TiZrSi4 [F222, #22], (110) surface plane, slab thickness = 6.4 Å / DFT (PBE) / surface energy γ 2.0 J/m^2